DFT results

Calculations on the (32-54) twin boundary in WC-type TaN with r2SCAN yield a shortest N–N interatomic distance of 2.52 Å, a shortest nitrogen-tantalum distance of 2.01 Å and a shortest Ta–Ta interatomic distance of 2.84 Å.